According to DFT (PBEsol), the band of the rock of CH3 bonded to N (the 2nd highest in wavenumber of 3 such; 3 modes per cell) at the reacting site after the step Mg-O-H* + Hf(NMe2)4 → Mg-O-Hf(NMe2)3* + HNMe2 (earlier: MgCp2 binds at O-H and loses Cp as CpH, then H2O replaces the grafted group's Cp with OH, releasing CpH) on α-cristobalite SiO2(101) with 4.9 single silanols per nm² (1.6 nm² cell) (remark: not checked against measurements; the product may have lower forms; rough, from few k-points) has a total in-plane IR intensity per cell (both components added) of 8.0 km/mol.